First-principles data

Crystal; Case; Theory; Remark; Energy of the parent bulk crystal relative to the bulk monoclinic (P21/c) phase [meV per cation]
a free-standing (111) film of 3 cation layers cut from cubic (Fm-3m) HfO2; bare, held to its symmetry; r²SCAN+rVV10; not checked against measurements; 203.1
substrate-free ZrO2 film 6 cation layers thick, cut parallel to the (001) plane of the tetragonal P42/nmc crystal; indexed on a 3.6 × 3.6 × 5.2 Å cell, with 4 H2O taken up on each face per 26 Å² cell; LDA on r²SCAN+rVV10 geometries; not checked against measurements; 54.7
freestanding Hf0.5Zr0.5O2 membrane with (101) faces and 8 cation layers, derived from the polar oIII polymorph (Pca2_1); polar axis c, Hf and Zr in alternate planes, with 2 × (F⁻ added on the positive face and O replaced by F on the negative face) per 37 Å² cell; r²SCAN+rVV10; not checked against measurements; 38.7